Computed values

Within LDA, TiO2:Al,Ta (rutile, 1 Al_Ti + 1 Ta_Ti in 8 f.u.) (lowest-energy arrangement identified, coherent (110) epitaxial film on IrO2, Cm, a ≤ b in the ideal rutile setting, single-domain constant-strain response at 0 K) (remark: the same calculation in r2SCAN+rVV10 missed its lab check; for one orientation of the dopants; the cell is polar, so this may be a frozen ferroelectric's response; undoped rutile TiO2 comes out much too soft) is found to have a lowest principal static permittivity of 78.8, a middle principal static permittivity of 191 and a highest principal static permittivity of 217. Within r2SCAN+rVV10 with PBEsol's Born charges and ε∞, the Ba3Zr2O7 member of the Ruddlesden-Popper homologous series (stress-free, space group I4/mmm, the ideal Ruddlesden-Popper cell's axes a ≤ b, single domain at 0 K and fixed strain) (remark: functionals give different space groups) is found to have a lowest principal static permittivity of 23.8, a middle principal static permittivity of 42.2 and a highest principal static permittivity of 42.3. Within PBEsol, a rutile TiO2 supercell (8 formula units) with 1 W substituting for Ti and 2 N for O (most stable configuration found, fully relaxed cell, monoclinic Cm, parent rutile axes with a ≤ b, monodomain, constant strain, T = 0 K) (remark: the same calculation in r2SCAN+rVV10 missed its lab check; the cell is polar, so this may be a frozen ferroelectric's response; undoped rutile TiO2 comes out much too soft) is found to have a lowest principal static permittivity of 167, a middle principal static permittivity of 226 and a highest principal static permittivity of 253. a (111) superlattice of perovskite SrTiO3 and SrHfO3 (2 and 2 cation planes in turn, stress-free, space group Pc, pseudocubic axes a ≤ b ≤ c, single domain at 0 K and fixed strain) was studied in r2SCAN+rVV10 with PBEsol's Born charges and ε∞ (remark: this method missed its lab check; omits the quantum motion that keeps real SrTiO3 non-polar), where its lowest principal static permittivity equals 58.0, its middle principal static permittivity equals 96.7 and its highest principal static permittivity equals 118. Within r2SCAN+rVV10 with PBEsol's Born charges and ε∞, a rutile TiO2 supercell (8 formula units) with 1 Bi substituting for Ti and 1 F for O (most stable configuration found, fully relaxed cell, monoclinic Cm, parent rutile axes with a ≤ b, monodomain, constant strain, T = 0 K) (remark: this method missed its lab check; undoped rutile TiO2 comes out much too soft) is found to have a lowest principal static permittivity of 26.2, a middle principal static permittivity of 64.7 and a highest principal static permittivity of 67.2. the perovskite modification of CaTiO3 ((111) film clamped to the lattice of SrRuO3, space group Pc, pseudocubic axes a ≤ b ≤ c, single domain at 0 K and fixed strain) was studied in r2SCAN+rVV10 with PBEsol's Born charges and ε∞ (remark: this method missed its lab check; the cell is polar, so this may be a frozen ferroelectric's response; r2SCAN+rVV10 overestimates undoped CaTiO3's permittivity), where its lowest principal static permittivity equals 71.1, its middle principal static permittivity equals 177 and its highest principal static permittivity equals 252. Be-substituted rocksalt MgO (2 Be_Mg per 16-f.u. cell) (one quasi-random cell, (001) film at 0% biaxial strain, space group Cm, pseudocubic axes a ≤ b, single domain at 0 K and fixed strain) was studied in r2SCAN+rVV10 with PBEsol's Born charges and ε∞ (remark: this method missed its lab check; r2SCAN+rVV10 misses the rise in permittivity seen in real (Be,Mg)O films), where its lowest principal static permittivity equals 9.14, its middle principal static permittivity equals 9.75 and its highest principal static permittivity equals 10.2. Within r2SCAN+rVV10 with PBEsol's Born charges and ε∞, perovskite AgNbO3 (stress-free, space group P21/c, pseudocubic axes a ≤ b ≤ c, single domain at 0 K and fixed strain) (remark: this method missed its lab check) is found to have a lowest principal static permittivity of 36.9, a middle principal static permittivity of 67.0 and a highest principal static permittivity of 98.4.